Calculated properties

At the DFT-HSE06 level, SrSbO2Br (Cmcm) shows a calculated E_g^dir of 4.09 eV, a calculated energy gap including spin-orbit interaction of 3.92 eV and a calculated min. direct gap (incl. SOC) of 4.07 eV. At the DFT-r2SCAN level, BaCuAuSn2 intermetallic (I-4m2) shows a formation enthalpy of -0.5 eV per atom.